Simulation summary

## rhombohedral Ge3 Si5 in No. 160
LDA results
atomic volume: 20 Å³ per atom